Calculated properties

At the revPBE level, Zr₃TaTi₄Si₈ (Pmm2, orthorhombic) shows a computed band gap of 0.0 eV.

At the GGA-PBEsol level, Ge₂Sb₂Te₅ (Cm, monoclinic) ([001] axis strained uniaxially by +2.4%) shows a lattice constant a of 13.57 Å, a lattice constant b of 6.009 Å, a lattice constant c of 9.663 Å, a density of 6.232 g/cm³, a mean distance to the nearest neighbour of 2.853 Å and a shortest distance from Te to its first shell of neighbours of 2.738 Å. As measured, unstrained Ge2Sb2Te5 (phase not stated) has a density of 6.15 g/cm³ (approximate).